Simulation summary

[r2SCAN+rVV10] Ruddlesden–Popper Sr3Ti2O7, point defect Ga_{Ti}, 1 in 8 (remark: doubtful: the moment doesn't fit the electron count, so bands are partly filled on this k-mesh): total spin moment per cell = 0.778 μ_B, largest atomic spin magnetic moment = 0.105 μ_B
[HSE06] monoclinic Y8RuCu2 (space group C2/m, no. 12): computed band gap = 0.00 eV
[HSE06] tetragonal Mg4Au3Ga (space group P4/mmm, no. 123), (110) facet, 9.3 Å film (remark: doubtful: it includes the strain energy of another functional's geometry): surface energy σ = 0.82 J/m^2
[HSE06] cubic Nb2VMo (space group Fm-3m, no. 225) (remark: doubtful: it includes the strain energy of another functional's geometry): formation enthalpy = -0.02 eV/atom
[PBEsol] Nb4Mo3Rh (space group Pmmm), W substituting for Nb (next to 4 Mo and 4 Rh), 1 in 16: mean density of states in a window of roughly ±0.4 eV centred on E_F = 0.695 states/eV per atom
[r2SCAN] Heusler FeCo2Ge (space group Fm-3m), Mo substituting for Co, 1 in 16: mean density of states in a window of roughly ±0.4 eV centred on E_F = 0.239 states/eV per atom, electron spin polarization in an energy window around E_F = 50.65 %, total spin moment per cell = 45 μ_B, largest atomic spin magnetic moment = 3.134 μ_B
[PBEsol] trigonal Li3AcBi2 (space group P-3m1, no. 164): formation enthalpy = -0.75 eV/atom
[PBEsol] monoclinic MnTiVS4 (space group Cm, no. 8), (010) facet, 8.1 Å film (remark: doubtful): ⟨d_NN⟩ = 2.265 Å, height difference between the highest and lowest nuclei in the film = 7.776 Å, shortest interatomic contact = 2.160 Å
[r2SCAN] tetragonal Ca2NbPt3Ge4 (space group P-4m2, no. 115), neutral point defect H_{i}, 30-atom cell: mean density of states in a window of roughly ±0.4 eV centred on E_F = 0.422 states/eV per atom
[r2SCAN] trigonal Hf2CuZn6 (space group P-3m1, no. 164), neutral point defect Zn_{Hf}, 27-atom cell, from the pure elements: defect formation energy = 1.36 eV
[r2SCAN] beta-Ga2Se3 (space group Cc, no. 9), point defect Co_{Ga} (site 2 of 2), 1 in 12: total spin moment per cell = 2 μ_B, largest atomic spin magnetic moment = 2.207 μ_B
[HSE06] monoclinic Ti3SnO8 (space group P2, no. 3): computed band gap = 4.04 eV
[HSE06] TlCdInBr6, slab model of the (11-20) surface, about 10 Å thick, with Cl for the outermost Br: computed lowest direct bandgap = 4.035 eV
[HSE06] tetragonal Sc6AlN7 (space group I4/mmm, no. 139), point defect C_{N} (site 2 of 4), 7.14% C: computed HOMO-LUMO gap = 0.000 eV
[HISS] Zr2GaN (space group R3m), (11-20) surface, 6.4 Å film: computed band gap = 0.00 eV
[MACE-MPA-0 (machine-learned potential)] rhombohedral KTaO3 (space group R-3, no. 148), (11-20) facet, 8.1 Å film: surface energy σ = 0.44 J/m^2
[HSE06] orthorhombic Sn2Se3 (space group Pnma, no. 62), (001) facet, 21.4 Å film: electron affinity = 4.54 eV
[PBEsol] In4AlN2As3 (space group Cm), Cd substituting for In (next to 4 As), 1 in 12: mean density of states in a window of roughly ±0.4 eV centred on E_F = 0.150 states/eV per atom
[rVV10+U+SOC] Li4SeO5 (space group C2/c), V substituting for Se, 1 in 4 (remark: doubtful: the result may owe much to the strain of another method's geometry): largest atomic spin magnetic moment = 0.380 μ_B
[r2SCAN] Heusler Co2MnGa (space group Fm-3m), Re substituting for Mn, 25% Re: a = 5.729 Å, average distance from the dopant site to its 8 nearest neighbors = 2.459 Å, volume change per atom = 2.772 %
[r2SCAN+D3(BJ)] monoclinic ZrSSe (space group P2/m, no. 10), isolated sheet, 2 layers: reciprocal of the direction-averaged inverse hole effective mass = 0.218 m₀
[r2SCAN] Ca2Ta2O7 (space group Fd-3m), C substituting for O (next to 4 Ca), 1 in 28: ΔE_sub = 9.16 eV
[HSE06] φ-AgIn2, point defect Co_{In}, 1 in 16: ΔE_sub = 2.08 eV
[r2SCAN] tetragonal Sc5CN4 (space group I4/m, no. 87), neutral point defect V_{Sc} (next to 2 C and 4 N), 30-atom cell: mean density of states in a window of roughly ±0.4 eV centred on E_F = 0.395 states/eV per atom
[r2SCAN+D4] Cd2Zn5S7 (space group R3m), N substituting for S (site 5 of 7), 1 in 21 (remark: doubtful: the moment doesn't fit the electron count, so bands are partly filled on this k-mesh): total spin moment per cell = 0.742 μ_B, largest atomic spin magnetic moment = 0.135 μ_B
[mBEEF] monoclinic TiSnPt2Se8 (space group Cm, no. 8), isolated sheet, 1 layer: electron affinity = 4.98 eV
[BEEF-vdW] cubic AuBiAs (space group P2_13, no. 198), (001) facet, 13.1 Å film: mean density of states in a window of roughly ±0.2 eV centred on E_F = 0.402 states/eV per atom
[r2SCAN] triclinic Hg7Se2Te5 (space group P1, no. 1), point defect Sb_{Hg} (site 5 of 7), 1 in 14: a = 4.673 Å, b-axis length = 7.970 Å, lattice parameter c = 13.60 Å, average distance from the dopant site to its 4 nearest neighbors = 2.897 Å, volume change per atom = 1.972 %
[PET-OMat-S (machine-learned potential)] C2Sn5Pb (space group Pmm2): volume = 26.1 Å^3/atom
[PET-MAD-S 1.6 (machine-learned potential)] tetragonal CdZn4S4Se (space group I-4m2, no. 119): frequency of the lowest Γ-point optical mode (negative values denote imaginary frequencies) = 49.02 cm⁻¹
[HSE06] Hf5Co2Au (space group I4/mcm), Ga substituting for Au, 1 in 4: ΔE_sub = 0.25 eV
[HISS] orthorhombic ZrAuGaSn (space group Pmmm, no. 47), point defect Al_{Ga}, 1 in 8: mean density of states in a window of roughly ±0.4 eV centred on E_F = 0.337 states/eV per atom